Computed values

1. amorphous HfO2 with 6.7 OH groups/nm², N atom (bonded to H and 2 C, and to Hf of the surface) of intact adsorbed HNEtMe, coverage 0.84 per nm²: r2SCAN+rVV10 (remark: one small patch, and a learned potential made the glass) bond length N-H 1.02 Å, shortest bond length N-C 1.47 Å, longest bond length N-C 1.48 Å, bond length N-Hf (to the surface) 2.46 Å, height above the adsorbate-free surface's top heavy atom -1.1 Å
2. clean Si(001)-(2×1) with a top layer of As, neutral N atom on Si's site, 2.36 nm² cell: r2SCAN+rVV10 mean length of the N atom's bonds to the host (in the ninth atomic layer) 1.84 Å
3. α-cristobalite SiO2(101) with 4.9 single Si-OH groups per nm², reaction O-H* + SbBr3 → O-SbBr2* + HBr (first ligand exchange), 1.63 nm² cell: r2SCAN+rVV10 (remark: this method missed its lab check on barriers; a higher saddle may lie on the way) activation barrier (from the adsorbed state) 0.81 eV, transition-state energy (relative to the separated reactants) 0.11 eV, reverse barrier (from the adsorbed products) 0.32 eV, overall barrier (largest rise from any state to a later one, desorption included) 1.06 eV
4. cubic boron monoarsenide, K interstitial, with the pure elements as reservoirs: r2SCAN with HSE06 band edges (remark: a lower state may be missing; not checked against measurements) formation energy with Fermi level in mid gap 9.29 eV, most stable charge with Fermi level in mid gap 1 e
5. hexagonal lanthanum(III) oxide, complex formed by O-site F and O-site N, charge -1, spin 1/2, on the O site with 6 La at a mean 2.73 Å and the O site with 4 La at a mean 2.39 Å, about Cs symmetry, nucleus: N with 4 La at 2.30 to 2.40 Å, part of the defect, 4.63 Å from the atom with the most spin: HSE06 hybrid DFT (remark: this charge is never the stable one; the defect's images may have set the spin's place) isotropic ¹⁴N hyperfine coupling a 0.67 MHz, axial ¹⁴N hyperfine coupling b (A∥ = a + 2b) 1.74 MHz, quadrupole coupling eQVzz/h of ¹⁴N 0.94 MHz, field-gradient asymmetry η 0.72, net spin on the atom (in its Voronoi cell) 0.060 electrons, net s spin on the atom (in its PAW sphere) 0.001 electrons
6. nitrogen migration along a Σ5 [001](310) symmetric tilt grain boundary of bcc-Ta: r2SCAN meta-GGA (remark: this method missed its lab check) migration barrier of the interstitial N (along [001]) 1.40 eV, migration barrier of the interstitial N (along [1-30]) 1.40 eV
7. N on O's site with added H near the interface of amorphous Al2O3 on amorphous In3GaZn2O8, 2.4 Å into the amorphous In3GaZn2O8 from interface 1: HSE06 hybrid DFT (remark: one site in one model; the passivant doesn't stay bonded at the defect; its depth differs with its charge) net spin moment (charge state +4) 2 μB, largest Hirshfeld spin of one atom, on N (charge state +4) 1.05 μB
8. Co grain-boundary diffusion in fcc Cu along the Σ5 (310)[001] symmetric tilt boundary: DFT (PBEsol) (remark: the same calculation in r2SCAN missed its lab check) segregation energy from its most stable site in bulk Cu (negative if bound) -0.01 eV
9. 4H-carborundum, complex formed by C-site O and Si-site Ti, 4H polytype, charge -1, spin 1/2, on the hexagonal site of C and the quasi-cubic site of Si, about Cs symmetry, nucleus: Si with 4 C at 1.85 to 1.89 Å, 2.93 Å from the atom with the most spin, mean of 2 alike: r2SCAN on HSE06 geometries (remark: the isotropic part lacks core polarization) isotropic ²⁹Si hyperfine coupling a -22.6 MHz, axial ²⁹Si hyperfine coupling b (A∥ = a + 2b) -0.88 MHz
10. bare CoSi2(111), ending in a Si-Co-Si trilayer, ordered monolayer of the carboxylic acid C9H18O2 (R-COOH → RCOO* + ½ H2, R = octyl), 4.1 molecules per nm², 2 per cell: rev-vdW-DF2 (remark: this kind of calculation missed its lab check; such changes were mostly too negative) change in work function on coating -2.60 eV
11. rutile titania (P42/mnm), Ti-site Ru, net spin 2 μB at charge +2 and 3 μB at charge +1: DD-r2SCAN (remark: depends on the cell's size; the host itself traps this carrier about as well) transition level above valence band (+2/+1) 0.49 eV, transition level below conduction band (+2/+1) 2.99 eV
12. non-crystalline In–Ga–Zn oxide with [In]:[Ga]:[Zn] = 2:1:3, O atom (bonded to 2 In and 1 Ga at 1.83 to 2.15 Å), defect-free, quenched sample 5: LAK on r2SCAN geometries (remark: such values missed their lab check; a learned potential made the glass) quadrupole coupling C_Q of ¹⁷O 3.06 MHz
13. HfZrO4 (hafnium zirconate) (Pc), Zr-site Al, net spin 1 μB at charge 0 and 0 μB at charge -1: HSE06 hybrid DFT (remark: the same atoms are lower as another defect) mass-weighted displacement ΔQ between the charge states (0/-1) 3.21 amu^½ Å, largest displacement of an atom between the charge states (0/-1) 0.21 Å
14. Si–C scission (cluster: Si(OH)3-CH3, model for: low-k OSG, etchant: aq. OH⁻), 1 further explicit water, etchant at 1 mol/L, associative path: LC-ωPBE-D3(BJ)/SMD//B3LYP-D4 (remark: this method missed its lab check; with so few waters the separated reactants lie too high, so the etchant seems too reactive) Gibbs energy of the reactant complex relative to the separated reactants (25 °C) -10.7 kJ/mol, Gibbs energy of the first transition state relative to the separated reactants (Si-O forms and H transfer, 25 °C) 39.2 kJ/mol, Gibbs energy of the intermediate relative to the separated reactants (adduct, 25 °C) 15.7 kJ/mol, Gibbs energy of the second transition state relative to the separated reactants (Si-C breaks and 2 H transfers, 25 °C) 109.8 kJ/mol, Gibbs energy of the product complex relative to the separated reactants (25 °C) -107.9 kJ/mol
15. reaction Al(N(CH3)2)(iPr-amd)* → Al(N(CH3)2)* + iPr-amd* on Al-terminated NiAl(100), iPr-amd: N,N'-diisopropylacetamidinate: r2SCAN+rVV10//rev-vdW-DF2 (remark: this method puts whole depositions too far uphill) reaction energy (each species adsorbed separately) -0.60 eV
16. step SiH4* + Cl* → SiH3* + HCl* on Mo(321) with a preadsorbed Cl coverage of 7.2 nm⁻², 1.11 nm² cell: r2SCAN+rVV10//rev-vdW-DF2 (remark: the same calculation in rev-vdW-DF2 missed its lab check on clean surfaces' barriers; the barrier may be far too high, as the path may not begin at the reactant's lowest pose; the layer rearranges into a higher form than its reference, and a lower one may exist; the path's real top is probably higher; a lower path, on which other bonds change too, may exist; only an estimate, as no saddle converged) reverse activation barrier from the separately adsorbed products 2.61 eV